First-principles data

Calculations on a shorted capacitor of tetragonal (P4mm) PbTiO3 (001) between Pt(001) electrodes (17 cation planes thick, ending in TiO2, fcc Pt strained to fit the film, abrupt single-domain model, with Hf in place of all the outermost cations at its top interface, polarized away from the top interface, planes counted from the interface that the polarization points away from) with r2SCAN+rVV10 (remark: not checked against measurements) yield an out-of-plane polar cation–anion displacement in cation layer 7 of 0.34 angstrom, an out-of-plane polar cation–anion displacement in cation layer 8 of 0.48 angstrom, an out-of-plane polar cation–anion displacement in cation layer 9 of 0.34 angstrom, an out-of-plane polar cation–anion displacement in cation layer 10 of 0.48 angstrom, an out-of-plane polar cation–anion displacement in cation layer 11 of 0.34 angstrom and an out-of-plane polar cation–anion displacement in cation layer 12 of 0.47 angstrom.
Calculations on the reaction CH2NH2* → CH2NH* + H* on Si-terminated NiSi2(111) with RPBE//rev-vdW-DF2 (remark: not checked against measurements) yield a reaction energy for separately adsorbed reactants and products of 0.28 eV.
Calculations on an In atom (bonded to 5 O; to 6 O without the defect; 2.34 Å from the defect) at an O vacancy (charge 0; the missing O was bonded to 3 In and 1 Zn; nearest metals In at 1.5 Å, Zn at 1.8 Å, In at 2.3 Å, In at 2.9 Å and Zn at 3.3 Å) in In-Ga-Zn oxide (amorphous, 5:1:6 metal atomic ratio) with DFT (r2SCAN) (remark: such values missed their lab check, which had only other elements; a learned potential made the glass) yield a ¹¹⁵In C_Q of 259 MHz and an EFG asymmetry parameter η of 0.62.
Calculations on the reaction O-H* + Hf(MeCp)2Me2 → O-Hf(MeCp)2Me* + CH4 (Hf(MeCp)2Me2 = dimethylbis(methylcyclopentadienyl)hafnium) at a full inhibitor layer of bis(dimethylamino)dimethylsilane (bound by SiMe2(NMe2)2 + H* → SiC4H12N* + C2H7N; 1.7 per nm²), less one molecule per cell, on OH-terminated amorphous HfO2 (6.7 OH nm⁻²) (lateral cell area: 1.19 nm²) with ωB97M-V//r2SCAN+rVV10 (remark: not checked against measurements; one patch of a glass that a learned potential made) yield a transition-state energy referenced to the reactants at infinite separation of -0.27 eV, an E_a from the adsorbed state of 1.17 eV, a TS energy on the inhibited surface relative to that on the uninhibited surface, each at its best site of 0.16 eV, a reaction energy to the adsorbed products, relative to the separated reactants of -2.39 eV and an overall energy change of reaction from isolated reactants to isolated products of -2.09 eV.
Calculations on tin replacing zirconium in monoclinic ZrO2 (P21/c, no. 14) with r2SCAN with HSE06 band edges yield a ZPL (h⁺ capture at q = -2) of 4.20 eV, a lattice reorganization energy λ (h⁺ capture, initial q = -2) of 0.98 eV, a mean phonon energy of the q → q + 1 hole-capture transition with q = -2 of 64 meV, a lower limit of the Huang-Rhys parameter for hole capture at q = -2 of 15.3, a classical barrier for nonradiative hole capture in charge state -2 of 2.64 eV and a spectral width of the emission at T = 300 K (h⁺ capture, initial q = -2) of 0.64 eV.
With LAK on r2SCAN geometries, we obtain for an O atom (bonded to 2 Ga and 2 Zn at 1.91 to 2.16 Å) in amorphous InGaZnO4 with a low mass density of 5.53 g cm⁻³ (pristine structure from quench run 4) (remark: such values missed their lab check; a learned potential made the glass) an electric quadrupole coupling constant C_Q of the O-17 nucleus of 3.56 MHz.
With RPBE + dilute-defect thermodynamics, we obtain for TiSi2 (Fddd) (0.2 at.% excess Si, with a the shortest axis and c the longest) (remark: the same calculation in r2SCAN missed its lab check on diffusion in compounds; a lower path may exist) a Q_eff for c-axis diffusion via divacancies at 300 °C, E_f + E_m of 4.68 eV.
With ωB97X-D3(BJ), we obtain for gaseous AlMe2F⁺ (doublet, cation of: fluorodimethylaluminium) a highest methyl ligand spin population (Hirshfeld) of 0.69 and a Hirshfeld spin population on the F atom of 0.01.
With DFT (r2SCAN), we obtain for O-vacancy defect near the interface of an amorphous HfO2 film on amorphous InGaZn4O7 (6.7 Å into the amorphous InGaZn4O7 from interface 1, total charge 0, reaction: the O vacancy + H2 → 2 H on its cations) (remark: one path at one site in one model; not checked against measurements) an activation energy of the forward reaction of 1.48 eV, a reverse activation energy of 0.70 eV and a reaction energy of 0.78 eV.
Calculations on Cu_Ta in a-Ta75Si25 (averaged over the different sites) with PBEsol on r2SCAN geometries (remark: not checked against measurements; a learned potential made the glass; sites were chosen for an easy hop of the host's atom) yield a binding energy with an adjacent tantalum vacancy, positive when binding is favorable of 0.05 eV, a ΔE‡ for the hop into a neighboring Ta vacancy of 0.49 eV and an activation energy offset from tantalum self-diffusion by vacancy hopping (migration energy difference minus vacancy binding energy) of 0.04 eV.
With DFT (r2SCAN), we obtain for W at the coincidence interface of Mo(110) with Ta-terminated WC-type TaN(0001) (one solute atom per 1.05 nm², matched at 15:14 surface cells, rotated by 0.4°, TaN strained by 1.4% and -0.7%) (remark: this method missed its lab check; an idealized interface, with no sites tried inside the TaN; the host has moments that may be an artifact) an effect of solute on work of separation, per solute atom, Rice-Wang (positive = cohesion-enhancing, negative = embrittling), Mo-side fracture surface carrying the solute of 0.02 eV and a solute-induced change in work of separation, with the solute on the Mo side after fracture of 0.00 J m-2.
With PBEsol ΔSCF on r2SCAN+rVV10 geometries, we obtain for a surface Ti atom (bonded to 5 N, and to O of the adsorbate; 0.1 Å below the adsorbate-free surface's top heavy atom; one of 2 alike) beside intact adsorbed acetylacetone (enol) on bare TiN(100) (coverage 0.86 per nm²) (remark: its lab check passed, but had no case like this) a binding energy offset of the titanium 2p3/2 photoemission peak from the substrate's own peak of 0.24 eV.